Computed values

SrPd6Pt6 (Immm) by DFT-r2SCAN → calculated band gap with spin-orbit coupling 0.00 eV
Ag2Au3Ge (P2_1/m) by DFT-r2SCAN → calculated band gap with spin-orbit coupling 0.00 eV